At the ωB97X-D3(BJ) level, Ru(CH2CHCH2)2 + H2O → RuH(CH2CHCH2)2(OH) (gas phase, oxidative addition) shows a Ru Hirshfeld charge (first reactant) of 0.36 e, a d(O–H) of the reacting bond in the second reactant of 0.96 angstrom, a Mayer bond order in reactant 2 of the O–H bond involved in the reaction of 1.00 and a charge on the oxygen centre in the second reactant by Hirshfeld partitioning of -0.33 e.